Computed values

Calculations on H migration by the interstitial mechanism in Re (space group P63/mmc) with PBEsol on rescaled r2SCAN geometries (remark: the same calculation in r2SCAN missed its lab check on activation energies) yield a classical energy barrier to three-dimensional migration (no ZPE) of 0.79 eV and an activation energy for three-dimensional migration including r2SCAN zero-point energy of 0.86 eV. With RPBE on rescaled r2SCAN geometries, we obtain for migration of the oxygen interstitial in AuAl₂ (purple plague) (space group Fm3̄m, cubic) (remark: not checked against measurements) a classical energy barrier to three-dimensional migration (no ZPE) of 0.19 eV and an activation energy for three-dimensional migration including r2SCAN zero-point energy of 0.17 eV. With r2SCAN+rVV10 on rescaled r2SCAN geometries, we obtain for migration of the hydrogen interstitial in Al (aluminum) (space group Fm3̄m, cubic) (remark: the same calculation in r2SCAN missed its lab check on activation energies) a classical energy barrier to three-dimensional migration (no ZPE) of 0.22 eV and an activation energy for three-dimensional migration including r2SCAN zero-point energy of 0.19 eV. With r2SCAN+rVV10 on rescaled r2SCAN geometries, we obtain for migration of the fluorine interstitial in ZrN (zirconium nitride) (space group Fm3̄m, cubic) (remark: not checked against measurements) a classical energy barrier to three-dimensional migration (no ZPE) of 1.85 eV and an activation energy for three-dimensional migration including r2SCAN zero-point energy of 1.82 eV.